DFT results

## SrPd3AuIn (#187)
r²SCAN results
states at Fermi level with spin-orbit coupling: 0.35 per eV per atom